1. bond scission of adsorbed MoO2I that gives MoOI* and O* on molybdenum (321): harmonic transition-state theory on RPBE//rev-vdW-DF2 log10 of the forward rate constant in s⁻¹ (200 °C) 13.0, log10 of the forward rate constant in s⁻¹ (300 °C) 13.1, log10 of the forward rate constant in s⁻¹ (400 °C) 13.1, log10 of the backward rate constant in s⁻¹ (300 °C, per site at unit coverages) 4.0
2. the reaction Ru(PhEt)(chd)* + O* → Ru(cyclo[CH2CHCHCHCHCH])(PhEt)* + OH* on Ru(10-15), PhEt: ethylbenzene, chd: 1,3-cyclohexadiene: harmonic transition-state theory on rev-vdW-DF2 (remark: this method missed its lab check on barriers; a bond is so stretched that an adsorbate may be little more than its pieces; the barrier may be far too high, as the path may not begin at the reactant's lowest pose) log10 of the forward rate constant in s⁻¹ (200 °C, per site at unit coverages) -1.2, log10 of the forward rate constant in s⁻¹ (300 °C, per site at unit coverages) 1.3, log10 of the forward rate constant in s⁻¹ (400 °C, per site at unit coverages) 3.0